| formula | space group | case | theory | remark | lattice thermal conductivity at 300 K for a defect concentration of 1 × 10²¹ cm⁻³ [W m-1 K-1] |
|---|---|---|---|---|---|
| 4H-SiC | No. 186 | magnesium incorporated on the carbon sublattice, polytype 4H, cubic-like (k) C position, uncharged defect, Mg displaced on relaxation to an interstitial-like position next to the vacated site, directional mean | HSE06 (partly with r²SCAN force constants) + T-matrix and Boltzmann transport | the same calculation in r2SCAN missed its lab check; rough, as it's largely extrapolated to long waves; from a small supercell, whose images affect the defect strongly | 66.2 |